Calculations on gaseous O2 (name: oxygen) with ωB97M-V//ωB97X-D3(BJ) yield an energy of the relaxed cation relative to the cation at the neutral geometry of -0.47 eV.
Calculations on gaseous SiCl2I (name: dichloroiodosilyl radical) with ωB97M-V//ωB97X-D3(BJ) yield an energy of the relaxed cation relative to the cation at the neutral geometry of -1.11 eV and a change in anion energy upon geometry optimization from the neutral structure of -1.00 eV.
With ωB97M-V//ωB97X-D3(BJ), we obtain for gaseous Ru(allyl)I(CO)2 (name: (allyl)dicarbonyliodoruthenium) an energy of the relaxed cation relative to the cation at the neutral geometry of -0.17 eV and a change in anion energy upon geometry optimization from the neutral structure of -0.53 eV.
Calculations on gaseous TaO(NH2)2 (name: diamidooxotantalum) with ωB97M-V//ωB97X-D3(BJ) yield an energy of the relaxed cation relative to the cation at the neutral geometry of -0.46 eV and a change in anion energy upon geometry optimization from the neutral structure of -0.03 eV.
With ωB97M-V//ωB97X-D3(BJ), we obtain for gaseous MoCp2(OH) (name: bis(cyclopentadienyl)(hydroxo)molybdenum) an energy of the relaxed cation relative to the cation at the neutral geometry of -0.20 eV.
Calculations on gaseous HfI(NMe2) (name: (dimethylamido)iodohafnium) with ωB97M-V//ωB97X-D3(BJ) yield an energy of the relaxed cation relative to the cation at the neutral geometry of -0.25 eV and a change in anion energy upon geometry optimization from the neutral structure of -0.20 eV.
Calculations on gaseous GeCl3(OSiMe3) (name: trichloro(trimethylsiloxy)germane) with ωB97M-V//ωB97X-D3(BJ) yield an energy of the relaxed cation relative to the cation at the neutral geometry of -0.96 eV and a change in anion energy upon geometry optimization from the neutral structure of -1.53 eV.
Calculations on gaseous SiPh(OMe)2 (name: dimethoxo(phenyl)silicon) with ωB97M-V//ωB97X-D3(BJ) yield an energy of the relaxed cation relative to the cation at the neutral geometry of -1.50 eV and a change in anion energy upon geometry optimization from the neutral structure of -0.76 eV.
Calculations on gaseous GaMe2I (name: iododimethylgallium) with ωB97M-V//ωB97X-D3(BJ) yield an energy of the relaxed cation relative to the cation at the neutral geometry of -0.30 eV.
With ωB97M-V//ωB97X-D3(BJ), we obtain for gaseous Mo(OMe)4 (name: tetramethoxomolybdenum) (remark: a ground state's spin is unsure) an energy of the relaxed cation relative to the cation at the neutral geometry of -0.56 eV.
With ωB97M-V//ωB97X-D3(BJ), we obtain for gaseous TaF2(OH) (name: difluoro(hydroxo)tantalum) an energy of the relaxed cation relative to the cation at the neutral geometry of -0.11 eV.
With ωB97M-V//ωB97X-D3(BJ), we obtain for gaseous Hf(NH2)2(NMe2) (name: diamido(dimethylamido)hafnium) an energy of the relaxed cation relative to the cation at the neutral geometry of -0.20 eV and a change in anion energy upon geometry optimization from the neutral structure of -0.09 eV.
With ωB97M-V//ωB97X-D3(BJ), we obtain for gaseous C2F5COF (name: pentafluoropropionyl fluoride) an energy of the relaxed cation relative to the cation at the neutral geometry of -0.61 eV.
With ωB97M-V//ωB97X-D3(BJ), we obtain for gaseous CoF(OH) (name: fluoro(hydroxo)cobalt) (remark: not a one-electron transition, so may not be a spectrum's first strong band) an energy of the relaxed cation relative to the cation at the neutral geometry of -0.33 eV.
Calculations on gaseous RuO3F (name: fluorotrioxoruthenium) with ωB97M-V//ωB97X-D3(BJ) yield an energy of the relaxed cation relative to the cation at the neutral geometry of -0.41 eV and a change in anion energy upon geometry optimization from the neutral structure of -0.44 eV.
Calculations on gaseous AlMe(OSiMe3) (name: methyl(trimethylsiloxo)aluminium) with ωB97M-V//ωB97X-D3(BJ) yield an E(cation//rearranged cation) − E(cation//neutral) of -1.07 eV and a change in anion energy upon geometry optimization from the neutral structure of -0.30 eV.